## amorphous InGaZnO4 with 6.9 OH groups/nm², surface O atom (bonded to Ga and In, and to Zn of the adsorbate; 2.2 Å below the adsorbate-free surface's top heavy atom) beside intact adsorbed ZnCl2, coverage 0.86 per nm²
PBEsol ΔSCF on r²SCAN+rVV10 geometries results
remark: its lab check passed, but had no case like this; one small patch, and a learned potential made the glass; the surface is metastable, as it has a lower form; a bond of the surface opens
O 1s core-electron binding energy (CEBE) from the adsorbate-free substrate's vacuum level on a scale anchored to one measured line: 535.26 eV
E_B(O 1s) − E_B(substrate O 1s): 0.62 eV

## In-Ga-Zn oxide (amorphous, 3:1:2 metal atomic ratio), In atom (bonded to 5 O; to 6 O without the defect; 3.42 Å from the defect) at interstitial H (charge +1; as a hydroxyl; nearest metals In at 2.6 Å, In at 2.6 Å, In at 2.7 Å, Ga at 2.8 Å and Ga at 2.9 Å)
r2SCAN meta-GGA results
remark: such values missed their lab check, which had only other elements; a learned potential made the glass
C_Q(¹¹⁵In): 220 MHz
electric-field-gradient (EFG) asymmetry η: 0.48

## CHC(O)CHO on Cu(111)
RPBE//rev-vdW-DF2 results
remark: the same calculation in rev-vdW-DF2 missed its lab check
ΔE_form with CH4, H2O and H2 gases as the energy reference: 6.69 eV

## TiN(111) with NH adsorbed at full coverage in the would-be N positions of the next layer, butanethiol adsorbed, 0.93 nm² cell
r²SCAN+rVV10 results
shift in the slab cell's dipole moment caused by adsorption (positive end towards vacuum counted as positive): -0.15 e Å
adsorbate-induced work function shift: 0.28 eV
zero-point energy correction to the adsorption energy: 0.03 eV
adsorption entropy ΔS_ads at 250 °C and 1 bar, harmonic approximation: -172 J/(mol K)